Calculated properties

When one impact of a neutral 25 eV Ar atom on bare Ge(100), with buckled dimers (p(2×2)) (incident along the normal, on a line that passes 1.00 Å from Ge 1.6 Å below the top and 1.57 Å from Ge 3.0 Å below the top, slab at 0 K, at the moment of the greatest force on the projectile) is calculated with DFT-r2SCAN (remark: not checked against measurements; one trajectory, not a mean), the P.E. w.r.t. the resting slab and a non-interacting projectile is 11.21 eV.

When the surface reaction SiHCl3(a) → SiHCl2(a) + Cl(a) on the Si termination of NbSi2(10-12) in the presence of 13.7 preadsorbed Si atoms per nm² (surface cell area 1.53 nm²) is calculated with RPBE//rev-vdW-DF2 (remark: the layer has a lower arrangement that the search missed; the clean surface's value is doubtful; it binds differently on the clean surface), the E_TS(covered) − E_TS(clean), both relative to the gas phase is 0.90 eV.

We ran DFT-r2SCAN on an O atom (bonded to 1 Ga and 3 Zn; 2.91 Å from the defect) at interstitial H (charge -1; as H on metal; nearest metals Zn at 1.7 Å, Zn at 1.8 Å, Zn at 1.9 Å, Zn at 2.6 Å and Zn at 3.3 Å) in non-crystalline Ga-Zn oxide of metal composition Ga:Zn = 1:2 (remark: not checked against measurements; a learned potential made the glass; usually not the lowest form at this charge; without the cell's charged background, about 0.2 eV higher per unit of positive charge; with the core hole its sign may differ) and found that its ΔE_B(O 1s, initial state) with respect to the pristine-film O average is 0.17 eV and its O 1s binding energy shift without final-state effects, relative to the same atom in the absence of the defect is 0.36 eV.

We ran G0W0@ωB97X-D3(BJ)//ωB97X-D3(BJ) on gaseous GaH2(SiMe3) (name: dihydrido(trimethylsilyl)gallium) (remark: not checked against measurements) and found that its BE of occupied level 2 (levels counted from the highest, degeneracies grouped) is 10.6 eV, its BE of occupied level 3 (levels counted from the highest, degeneracies grouped) is 11.1 eV, its BE of occupied level 4 (levels counted from the highest, degeneracies grouped) is 13.8 eV, its BE of occupied level 5 (levels counted from the highest, degeneracies grouped) is 14.2 eV, its BE of occupied level 6 (levels counted from the highest, degeneracies grouped) is 14.4 eV and its BE of occupied level 7 (levels counted from the highest, degeneracies grouped) is 14.8 eV.

When a Sb_{Si} center in RhSi (#62) (chemical-potential range limited by precipitation of the pure elements or by vacancies forming spontaneously, without other compounds as competing phases) is calculated with RPBE on r2SCAN geometries (remark: not checked against measurements), the Sb impurity formation energy in the Rh-rich limit, referenced to bulk Sb is -0.17 eV and the Sb impurity formation energy in the Si-rich limit, referenced to bulk Sb is 1.41 eV.

We ran TASK on C_O near the a-SiO2/a-InGaZnO4 interface (at a depth of 4.0 Å in amorphous InGaZnO4 from interface 1) (remark: one site in one model; shallow levels aren't counted; includes a wider rearrangement of the stack) and found that its preferred charge state for a Fermi level at the valence band top of amorphous InGaZnO4 is 6 e and its defect charge state with the Fermi level at the conduction band edge of amorphous InGaZnO4 is 4 e.

When a bilayer of PtSSe (S-Pt-Se from the bottom) on GaS sliding from AbbA BcA to AbbA CaB stacking (stacking order: bottom → top, anions: uppercase, in-plane lattices: strained to match) is calculated with r2SCAN+rVV10 (remark: not checked against measurements), the interlayer binding energy (in AbbA BcA stacking) is 17.26 meV/Å², the sliding barrier out of AbbA BcA stacking is 19.19 meV per unit cell, the sliding barrier per area (out of AbbA BcA stacking) is 1.718 meV/Å² and the sliding barrier relative to AbbA CaB stacking is 16.63 meV per unit cell.

We ran HISS on an interstitial O2 molecule in amorphous Ga-Zn oxide (Ga:Zn = 1:1) (at a site beside a void where it rests at charge 0 as a triplet O2 molecule, with O bonded to Zn at 2.33 Å, and O bonded to no metal) (remark: a learned potential made the glass; not checked against measurements, and a related check on crystals missed; one site in one model) and found that its transition level ε(0/−) measured down from the CBM is 1.99 eV.